At the PBE0 level, Si on Al's site next to interstitial H in rhombohedral LaAlO3 (space group R-3c) shows a binding energy (positive if they attract) (Si_Al(+1) + H_i(-1) → Si_Al–H_i(0)) of 0.24 eV. According to HSE06 hybrid DFT, Ca at the Zr position next to N at the O position (Ca_{Zr}–N_{O}) in monoclinic zirconium oxide (space group P2₁/c, #14) (remark: the host may rearrange around Ca_Zr(0); the host may rearrange around N_O(+3)) has a binding energy (positive if they attract) (Ca_Zr(0) + N_O(+3) → Ca_Zr–N_O(+3)) of 2.62 eV.